Computed values

WMo3Se3Te5 in P1, Sb substituting for Te (site 2 of 5), 1 in 10
functional: r2SCAN+rVV10
substitution energy E_sub: 1.15 eV

Ga5PSb4 in Imm2, (100) surface, 4.2 Å film
functional: r2SCAN meta-GGA
calculated lowest direct bandgap: 1.605 eV

monoclinic MgCdZn₄O₆ in #6, V_O⁰ center (site 5 of 6), 24 atoms per supercell, pure elements as reference
functional: r2SCAN meta-GGA
ΔEf: 4.67 eV

tetragonal Mg₅Y in #123
functional: r2SCAN+D3(BJ)
volume: 23.5 Å3/atom

tetragonal Mg₉In₄ in #87, V_In⁰ center, magnesium-rich, 39 atoms/cell
functional: MACE-MPA-0 (machine-learned potential)
ΔEf: 0.67 eV

triclinic In₅AlAs₆ in #2, As_Al⁰ center, 48 atoms per supercell, pure elements as reference
functional: DFT (PBEsol)
ΔEf: 0.68 eV

triclinic Zn₆SiGe₂O₁₂ in #1
functional: r2SCAN+D3(BJ)
reciprocal of the direction-averaged inverse hole effective mass: 3.263 mₑ
maximum zone-centre vibrational frequency of the computational cell: 938.1 cm⁻¹
mixing enthalpy with respect to R3̄ Zn₂SiO₄ and R3̄ Zn₂GeO₄: 2.971 meV atom⁻¹

HfNb2WN4 in P-6m2, (11-20) surface, 4.5 Å film
functional: DFT (PBEsol)
work function φ: 3.99 eV

monoclinic AgAuS₂ in #14, V_Ag⁰ center, 32-atom supercell
functional: HSE06 hybrid DFT
calculated largest energy gap near the Fermi level: 0.783 eV
calculated HOMO-LUMO gap: 0.000 eV

orthorhombic Y₅Ge₃ in #69, Cᵢ⁰ center, 32-atom supercell
functional: r2SCAN+SOC
mean density of states in a window of roughly ±0.4 eV centred on EF: 0.678 states/eV per atom

rhombohedral HgZn₂S₂Se in #160, Sᵢ⁰ center, 24 atoms per supercell, pure elements as reference
functional: MACE-MPA-0 (machine-learned potential)
ΔEf: 2.12 eV

orthorhombic CuGe₂As₃ in #44, (010) surface, 11.8 Å thick film
functional: DFT (PBEsol)
mean density of states in a window of roughly ±0.2 eV centred on EF: 0.187 states/eV per atom

trigonal TaPt₂Se₆ in #164, Bi_Ta center, 1 out of 4
functional: DFT-LDA
mean density of states in a window of roughly ±0.4 eV centred on EF: 0.255 states/eV per atom

monoclinic Be₂Sn₂P₃As in #5, Si_Sn center, 1 out of 12
functional: r2SCAN meta-GGA
substitution energy E_sub: -0.28 eV

orthorhombic MoVSe₄ in #51
functional: rVV10
ΔHf: -0.59 eV/atom

hexagonal NaGeP in #186, (112̄0) surface, 5.4 Å thick film
functional: r2SCAN meta-GGA
surface energy per unit area: 0.53 J/m²